Within r2SCAN+U shifted to the HSE06 gap, SrMnF5 [C2/c, monoclinic] is found to have an energy at which direct absorption first reaches 1 per micrometre of 4.13 eV, a calculated absorption onset energy minus bandgap of 0.13 eV, an energy at which direct absorption first reaches 10 per micrometre of 6.69 eV, an absorption coefficient at 589 nm from direct transitions of 0.00 per μm and an ideal solar cell efficiency η (thickness L = 0.5 μm, direct absorption) of 0.0 %.
Within r2SCAN+rVV10 shifted to the HSE06 gap, Tl2CdI2Cl2 [I4/mmm, tetragonal] is found to have an energy at which direct absorption first reaches 1 per micrometre of 3.60 eV, a calculated absorption onset energy minus bandgap of 0.66 eV, an energy at which direct absorption first reaches 10 per micrometre of 4.32 eV, an absorption coefficient at 589 nm from direct transitions of 0.00 per μm and an ideal solar cell efficiency η (thickness L = 0.5 μm, direct absorption) of 0.9 %.
Within r2SCAN+U shifted to the HSE06 gap, RbBiCoF6 [P3, trigonal] is found to have an energy at which direct absorption first reaches 1 per micrometre of 4.99 eV, a calculated absorption onset energy minus bandgap of 0.21 eV, an energy at which direct absorption first reaches 10 per micrometre of 6.41 eV, an absorption coefficient at 589 nm from direct transitions of 0.00 per μm and an ideal solar cell efficiency η (thickness L = 0.5 μm, direct absorption) of 0.0 %.
Within r2SCAN+rVV10 shifted to the HSE06 gap, C4H20B20Te4 [P-1, triclinic] is found to have an energy at which direct absorption first reaches 1 per micrometre of 3.32 eV, a calculated absorption onset energy minus bandgap of 0.20 eV, an energy at which direct absorption first reaches 10 per micrometre of 4.10 eV, an absorption coefficient at 589 nm from direct transitions of 0.00 per μm and an ideal solar cell efficiency η (thickness L = 0.5 μm, direct absorption) of 2.0 %.
Within r2SCAN shifted to the HSE06 gap, Ba4Sr2Y3Sb3O18 [P1, triclinic] is found to have an energy at which direct absorption first reaches 1 per micrometre of 6.18 eV, a calculated absorption onset energy minus bandgap of 0.49 eV, an energy at which direct absorption first reaches 10 per micrometre of 6.63 eV, an absorption coefficient at 589 nm from direct transitions of 0.00 per μm and an ideal solar cell efficiency η (thickness L = 0.5 μm, direct absorption) of 0.0 %.
Within r2SCAN+rVV10 shifted to the HSE06 gap, C10H16N2O4 [P21/c] is found to have an energy at which direct absorption first reaches 1 per micrometre of 4.75 eV, a calculated absorption onset energy minus bandgap of 0.37 eV, an energy at which direct absorption first reaches 10 per micrometre of 5.10 eV, an absorption coefficient at 589 nm from direct transitions of 0.00 per μm and an ideal solar cell efficiency η (thickness L = 0.5 μm, direct absorption) of 0.0 %.
Within r2SCAN shifted to the HSE06 gap, ZnBeSe2 [Pmn21, orthorhombic] is found to have an energy at which direct absorption first reaches 1 per micrometre of 3.57 eV, a calculated absorption onset energy minus bandgap of 0.20 eV, an energy at which direct absorption first reaches 10 per micrometre of 4.36 eV, an absorption coefficient at 589 nm from direct transitions of 0.00 per μm and an ideal solar cell efficiency η (thickness L = 0.5 μm, direct absorption) of 1.1 %.
Within r2SCAN+rVV10 shifted to the HSE06 gap, K2AgCaCl5 [Cmc21, orthorhombic] is found to have an energy at which direct absorption first reaches 1 per micrometre of 4.75 eV, a calculated absorption onset energy minus bandgap of 0.13 eV, an energy at which direct absorption first reaches 10 per micrometre of 6.64 eV, an absorption coefficient at 589 nm from direct transitions of 0.00 per μm and an ideal solar cell efficiency η (thickness L = 0.5 μm, direct absorption) of 0.0 %.
scheelite-type barium tungstate [I41/a, tetragonal] was studied in r2SCAN shifted to the HSE06 gap, where its energy at which direct absorption first reaches 1 per micrometre equals 6.43 eV, its calculated absorption onset energy minus bandgap equals 0.09 eV, its energy at which direct absorption first reaches 10 per micrometre equals 6.56 eV, its absorption coefficient at 589 nm from direct transitions equals 0.00 per μm and its ideal solar cell efficiency η (thickness L = 0.5 μm, direct absorption) equals 0.0 %.
Y2NiPtO6 [P21/c, monoclinic] was studied in r2SCAN+U shifted to the HSE06 gap, where its energy at which direct absorption first reaches 1 per micrometre equals 3.84 eV, its calculated absorption onset energy minus bandgap equals 0.35 eV, its energy at which direct absorption first reaches 10 per micrometre equals 4.23 eV, its absorption coefficient at 589 nm from direct transitions equals 0.00 per μm and its ideal solar cell efficiency η (thickness L = 0.5 μm, direct absorption) equals 0.2 %.
Within r2SCAN+rVV10 shifted to the HSE06 gap, Cs3CePm2S6 [C2/m, monoclinic] (remark: 4f levels left out) is found to have an energy at which direct absorption first reaches 1 per micrometre of 3.19 eV, a calculated absorption onset energy minus bandgap of 0.43 eV, an energy at which direct absorption first reaches 10 per micrometre of 5.14 eV, an absorption coefficient at 589 nm from direct transitions of 0.00 per μm and an ideal solar cell efficiency η (thickness L = 0.5 μm, direct absorption) of 3.4 %.
Within r2SCAN+U+rVV10 shifted to the HSE06 gap, Li2SrMnBr6 [R3, rhombohedral] is found to have an energy at which direct absorption first reaches 1 per micrometre of 5.50 eV, a calculated absorption onset energy minus bandgap of 0.42 eV, an energy at which direct absorption first reaches 10 per micrometre of 5.63 eV, an absorption coefficient at 589 nm from direct transitions of 0.00 per μm and an ideal solar cell efficiency η (thickness L = 0.5 μm, direct absorption) of 0.0 %.
K2U3O8(IO3)4 [P-1] was studied in r2SCAN shifted to the HSE06 gap+SOC, where its energy at which direct absorption first reaches 1 per micrometre equals 3.70 eV, its calculated absorption onset energy minus bandgap equals 0.09 eV, its energy at which direct absorption first reaches 10 per micrometre equals 4.35 eV, its absorption coefficient at 589 nm from direct transitions equals 0.00 per μm and its ideal solar cell efficiency η (thickness L = 0.5 μm, direct absorption) equals 0.4 %.
Within r2SCAN shifted to the HSE06 gap, Rb2CuAsO4 [P21/m, monoclinic] is found to have an energy at which direct absorption first reaches 1 per micrometre of 4.61 eV, a calculated absorption onset energy minus bandgap of 1.10 eV, an energy at which direct absorption first reaches 10 per micrometre of 4.80 eV, an absorption coefficient at 589 nm from direct transitions of 0.00 per μm and an ideal solar cell efficiency η (thickness L = 0.5 μm, direct absorption) of 0.0 %.
Within r2SCAN shifted to the HSE06 gap, Ba5Y8Zn4O21 [I4/m, tetragonal] is found to have an energy at which direct absorption first reaches 1 per micrometre of 5.45 eV, a calculated absorption onset energy minus bandgap of 0.55 eV, an energy at which direct absorption first reaches 10 per micrometre of 5.98 eV, an absorption coefficient at 589 nm from direct transitions of 0.00 per μm and an ideal solar cell efficiency η (thickness L = 0.5 μm, direct absorption) of 0.0 %.
SrGaF5 [C2/c, monoclinic] was studied in r2SCAN shifted to the HSE06 gap, where its energy at which direct absorption first reaches 1 per micrometre equals 8.70 eV, its calculated absorption onset energy minus bandgap equals 0.35 eV, its energy at which direct absorption first reaches 10 per micrometre equals 9.38 eV, its absorption coefficient at 589 nm from direct transitions equals 0.00 per μm and its ideal solar cell efficiency η (thickness L = 0.5 μm, direct absorption) equals 0.0 %.